compound & symmetry & method & remark & result & measured \\
\hline
Al₄PSb₂As & No. 25 & PBEsol & doubtful & mean clamped-ion dielectric constant 10.88; static refractive index n(0) averaged over directions 3.299 & - \\
SrCaHfGeO6 & F-43m & PBEsol & - & mean clamped-ion dielectric constant 4.311; static refractive index n(0) averaged over directions 2.076; birefringence n∥ − n⊥ relative to the optic axis 0.000 & - \\
GeSiO₄ & No. 22 & PBEsol & - & mean clamped-ion dielectric constant 3.611; static refractive index n(0) averaged over directions 1.900 & - \\
Mg₃SeO₆ & No. 148 & PBEsol & - & mean clamped-ion dielectric constant 3.483; static refractive index n(0) averaged over directions 1.866; birefringence n∥ − n⊥ relative to the optic axis -0.027 & - \\
Sc₂AlGaN₄ & No. 8 & PBE & - & mean clamped-ion dielectric constant 8.765; static refractive index n(0) averaged over directions 2.961 & - \\
Mg₂ZnSi₃N₆ & No. 8 & PBE+D3(BJ) & - & mean clamped-ion dielectric constant 5.102 & - \\
MgCd₂ZnTeSe₃ & No. 1 & PBEsol & doubtful & mean clamped-ion dielectric constant 7.140; static refractive index n(0) averaged over directions 2.672 & - \\
Cd₄ZnSe₅ & No. 119 & PBEsol & doubtful & mean clamped-ion dielectric constant 8.690; static refractive index n(0) averaged over directions 2.948 & - \\
rock-salt KCl & No. 225 & LDA & - & mean clamped-ion dielectric constant 2.422; static refractive index n(0) averaged over directions 1.556; birefringence n∥ − n⊥ relative to the optic axis 0.000 & electronic permittivity = 2.13 (rock-salt, square of optical refractive index), refractive index = 1.4904 (sylvite, at 589.33 nm, in air) \\
BaCl₂ & No. 62 & r2SCAN & - & mean clamped-ion dielectric constant 3.057; static refractive index n(0) averaged over directions 1.748 & refractive index = 1.736 (α) \\
SrPbTi2O6 & I-42m & PBEsol & - & mean clamped-ion dielectric constant 7.500; static refractive index n(0) averaged over directions 2.739 & Pb0.5Sr0.5TiO3 (alloy): refractive index = 2.27 (film, at 532 nm) \\
ZnTe & F-43m & PBE & doubtful & mean clamped-ion dielectric constant 9.172; static refractive index n(0) averaged over directions 3.029 & electronic permittivity = 7.28 (300 K), refractive index = 2.99 (cubic, at 633 nm) \\
Mg₃ZnS₄ & No. 65 & PBEsol & - & mean clamped-ion dielectric constant 6.376 & - \\
Sn₃SiC₄ & No. 215 & PBE & - & mean clamped-ion dielectric constant 9.438; static refractive index n(0) averaged over directions 3.072; birefringence n∥ − n⊥ relative to the optic axis 0.000 & - \\
Na₃Y₂InS₆ & No. 12 & PBEsol & - & mean clamped-ion dielectric constant 5.744; static refractive index n(0) averaged over directions 2.397 & - \\
cubic SrHfO₃ & No. 221 & PBEsol & - & mean clamped-ion dielectric constant 4.431; static refractive index n(0) averaged over directions 2.105; birefringence n∥ − n⊥ relative to the optic axis 0.000 & - \\